DFT results

hexagonal Ta2AlC (P63/mmc), vacancy-assisted K migration, replacing aluminum, with an aluminum-site vacancy as its partner
functional: r2SCAN
local magnetic moment on K in the most stable configuration: 0 μB
defect relaxation volume in the ground state: 11.0 Å³
closest K-Ta contact in the lowest-energy structure: 2.53 Å
closest K-Al contact in the lowest-energy structure: 2.95 Å

the aqueous equilibrium [Sc(H2O)7]³⁺ + C6H5O7³⁻ ⇌ [Sc(C6H5O7)(H2O)4] + 3 H2O, ligand, in any protonation state: citrate
functional: PBE0-D3(BJ)/SMD//B3LYP-D4 with no outer waters
remark: the same calculation in ωB97M-V/SMD missed its lab check; the method's mean absolute error on like measurements is 10.0 log units
log stability constant (log₁₀ K) at 25 °C: 33.3